Calculated properties

1. InGa3Tl4Se8 (space group P3m1), +1% biaxial strain in the (0001) plane, other dimensions held: HSE06+D3(BJ) computed band gap 0.4 eV
2. CoPtCu5 (space group R3m), -1.2% biaxial strain in the (0001) plane: DFT-PBEsol computed band gap 0.0 eV